First-principles data

Cl⁻ + CoCl2⁺ ion-pair channel of gas-phase CoCl3 under electron impact by CCSD(T)//ωB97X-D3(BJ) (remark: not checked against measurements) → thermodynamic threshold energy at 0 K 8.91 eV
the gas-phase dissociative ionization e⁻ + RhCp(C2H4) → Rh(C2H4) + Cp⁺ + 2 e⁻ by ωB97M-V//ωB97X-D3(BJ) (remark: not checked against measurements) → thermodynamic threshold energy at 0 K 11.44 eV
the gas-phase dissociative electron attachment e⁻ + CH2F2 → CH2F + F⁻ by ωB97M-V//ωB97X-D3(BJ) (remark: not checked against measurements) → thermodynamic threshold energy at 0 K 1.76 eV
gas-phase negative ion formation via e⁻ + MgI(OH) → Mg(OH)⁻ + I by PBE0-D3(BJ)//ωB97X-D3(BJ) (remark: not checked against measurements) → thermodynamic threshold energy at 0 K 2.28 eV
the gas-phase dissociative ionization e⁻ + CrO2Br → CrOBr + O⁺ + 2 e⁻ by PBE0-D3(BJ)//ωB97X-D3(BJ) (remark: not checked against measurements) → thermodynamic threshold energy at 0 K 18.05 eV
I⁻ + TiO⁺ ion-pair channel of gas-phase TiOI under electron impact by B2GP-PLYP-D3(BJ)//ωB97X-D3(BJ) (remark: not checked against measurements) → thermodynamic threshold energy at 0 K 7.22 eV
gas-phase dissociative electron attachment e⁻ + Ta(tBu)Cl4 → TaCl4 + tBu⁻ by r²SCAN-D4//ωB97X-D3(BJ) (remark: not checked against measurements) → thermodynamic threshold energy at 0 K 1.96 eV
gas-phase DI process e⁻ + Mo(C6H6)2 → 2e⁻ + Mo(C6H6)⁺ + C6H6 by PBE0-D3(BJ)//ωB97X-D3(BJ) (remark: not checked against measurements) → thermodynamic threshold energy at 0 K 9.29 eV
reaction Mg(SiH3)2(g) + e⁻ → Mg(SiH3)⁻(g) + SiH3(g) by PBE0-D3(BJ)//ωB97X-D3(BJ) (remark: not checked against measurements) → thermodynamic threshold energy at 0 K 1.21 eV
electron-attachment-induced cleavage of vapor-phase NbBr3 into neutral NbBr2 and the atomic bromine anion by ωB97M-V//ωB97X-D3(BJ) (remark: not checked against measurements) → thermodynamic threshold energy at 0 K 0.36 eV
reaction GeH(CF3)(g) + e⁻ → GeH⁻(g) + CF3(g) by PBE0-D3(BJ)//ωB97X-D3(BJ) (remark: not checked against measurements) → thermodynamic threshold energy at 0 K 1.33 eV
gas-phase ion-pair formation e⁻ + nBuSH → CH3CH2CH2CH2S⁺ (rearranged) + H⁻ + e⁻, parent molecule: 1-butanethiol by r²SCAN-D4//ωB97X-D3(BJ) (remark: not checked against measurements) → thermodynamic threshold energy at 0 K 9.03 eV
H⁺ fragment ion production via e⁻ + CH3CHF2 → CH3CF2 + H⁺ + 2e⁻ in the gas phase, parent molecule: 1,1-difluoroethane by PBE0-D3(BJ)//ωB97X-D3(BJ) → thermodynamic threshold energy at 0 K 17.71 eV
the gas-phase dissociative electron attachment e⁻ + SiBrI3 → SiBrI2⁻ + I by PBE0-D3(BJ)//ωB97X-D3(BJ) (remark: not checked against measurements) → thermodynamic threshold energy at 0 K -0.26 eV
gas-phase dissociative ionization e⁻ + SnMe2Br2 → SnMe2Br⁺ + Br + 2 e⁻ by CCSD(T)//ωB97X-D3(BJ) (remark: not checked against measurements) → thermodynamic threshold energy at 0 K 10.40 eV
the gas-phase dissociative electron attachment e⁻ + GeMe2(OMe)2 → GeMe(OMe)2 + CH3⁻ by B2GP-PLYP-D3(BJ)//ωB97X-D3(BJ) (remark: not checked against measurements) → thermodynamic threshold energy at 0 K 3.46 eV
reaction AgCl(PH3)(g) + e⁻ → AgCl⁻(g) + PH3(g) by B2GP-PLYP-D3(BJ)//ωB97X-D3(BJ) (remark: not checked against measurements) → thermodynamic threshold energy at 0 K -0.10 eV
the gas-phase dissociative ionization e⁻ + (COF)2 → CFCFO + O⁺ + 2 e⁻, parent molecule: oxalyl fluoride by PBE0-D3(BJ)//ωB97X-D3(BJ) (remark: a ground state's spin is unsure) → thermodynamic threshold energy at 0 K 21.61 eV
gas-phase dissociative electron attachment e⁻ + MoCl4(OMe) → MoCl4 + OCH3⁻ by ωB97M-V//ωB97X-D3(BJ) (remark: not checked against measurements) → thermodynamic threshold energy at 0 K 0.65 eV
gas-phase negative ion formation via e⁻ + AlOF2 → AlF2⁻ + O by PBE0-D3(BJ)//ωB97X-D3(BJ) (remark: not checked against measurements) → thermodynamic threshold energy at 0 K 2.51 eV
Cl⁻ + SnCl3(OH2)⁺ ion-pair channel of gas-phase SnCl4(OH2) under electron impact by PBE0-D3(BJ)//ωB97X-D3(BJ) (remark: not checked against measurements) → thermodynamic threshold energy at 0 K 7.27 eV
the gas-phase dissociative electron attachment e⁻ + MeCN → CH2CN⁻ + H, parent molecule: acetonitrile by ωB97M-V//ωB97X-D3(BJ) (remark: not checked against measurements) → thermodynamic threshold energy at 0 K 2.52 eV
the gas-phase dissociative electron attachment e⁻ + InH2(SMe) → InH(SMe) + H⁻ by PBE0-D3(BJ)//ωB97X-D3(BJ) (remark: not checked against measurements) → thermodynamic threshold energy at 0 K 2.26 eV
electron-induced dipolar dissociation of gaseous Sn(SH)3 into Sn(SH)2⁺ and SH⁻ by CCSD(T)//ωB97X-D3(BJ) (remark: not checked against measurements) → thermodynamic threshold energy at 0 K 7.81 eV